Task: estimate the PBEsol result for Ta2WCN2 [P1].
Answer: D(E) averaged from about 0.4 eV below to about 0.4 eV above EF 0.155 states/eV per atom

Q: What does r2SCAN give for a neutral Cu-on-Rh antisite in Rh4Cu5 [I4/mmm] (27-atom cell, Rh-rich)?
A: The defect formation energy is -0.16 eV.

Task: estimate the r2SCAN result for Li replacing Au (next to 2 Ni and 6 Sn) in Ni2Au3CuSn6 [#162] (1 out of 9).
Answer: lattice parameter a 7.176 angstrom, unit cell dimension c 5.331 angstrom, average distance from the dopant site to its 8 nearest neighbors 2.795 angstrom and atomic volume change ΔΩ/Ω0 -0.347 %

Q: What does N12 give for Ge replacing Ga in ZnGaAsS [#160] (1 out of 13)?
A: The theoretical maximum bandgap in the neighbourhood of the Fermi energy is 0.930 eV and the theoretical electronic gap between occupied and empty levels is 0.000 eV.

Task: estimate the r2SCAN+SOC result for a (010) slab of Ba2IrPdIn4 [#38] (11.3 Å thick film) (remark: doubtful: it includes the strain energy of another functional's geometry).
Answer: γ_surf 0.90 J/m2

Task: estimate the LDA result for the (110) surface of Ba5Sr4Mg [P4/mmm] (12.3 Å film).
Answer: electron work function 2.59 eV

Q: What does PBEsol+DMFT give for a neutral Rh-on-Na antisite in NaRhSe2 [R-3m] (28-atom cell)?
A: The maximum long-time d-shell magnetic moment in the paramagnetic phase is 1.482 Bohr magnetons and the largest instantaneous d-electron local moment is 1.702 Bohr magnetons.

Task: estimate the SevenNet-0 (machine-learned potential) result for RuBiAs [#14].
Answer: bulk modulus K 94 GPa

Task: estimate the HSE06 result for Si substituting for Ga in IrGa4Al [I4/mcm] (1 in 16).
Answer: energy of substitution 0.05 eV

Task: estimate the r2SCAN+D3(BJ)-ATM result for a neutral Li interstitial in Na2PdO3 [C2/m] (36-atom cell).
Answer: net spin magnetisation per cell 1 Bohr magnetons and max. atomic spin moment ms 0.568 Bohr magnetons

Q: What does HSE06 give for neutral As on the Ga site (next to 2 As and 2 Sb) in ordered Ga0.25Al0.75As0.625Sb0.375 [#8] (32-atom supercell)?
A: The theoretical electronic gap between occupied and empty levels is 0.251 eV, the net spin magnetisation per cell is 0.000 Bohr magnetons and the max. atomic spin moment ms is 0.000 Bohr magnetons.

Task: estimate the r2SCAN result for Hg replacing Ga in Ga2Se2Te [#109] (1 out of 16).
Answer: lattice parameter a 7.358 angstrom, unit cell dimension c 10.88 angstrom, average distance from the dopant site to its 4 nearest neighbors 2.726 angstrom and atomic volume change ΔΩ/Ω0 0.915 %